Simulation summary

| compound | system | functional | remark | log₁₀ of the barrier-crossing rate (s⁻¹ per free site) from the gas phase at 25 °C and 1 Torr | log₁₀ of the barrier-crossing rate (s⁻¹ per free site) from the gas phase at 250 °C and 1 Torr | log₁₀ of the barrier-crossing rate (s⁻¹ per free site) from the gas phase at 600 °C and 1 Torr | common logarithm of the rate coefficient in s⁻¹ for crossing the barrier from the adsorbed state at 25 °C |
|---|---|---|---|---|---|---|---|
| (110)-oriented silicon in which every top surface atom carries one H atom | etch step (*Si)SiF3 + H2O(g) → *SiH + SiF3(OH)(g) (H2O breaking the last Si-Si back bond; once the site has reacted with 2 HF), 1.25 nm² supercell | transition-state theory on r2SCAN+rVV10 | this method missed its lab check on barriers | -13.6 | -7.0 | -3.4 | -7.8 |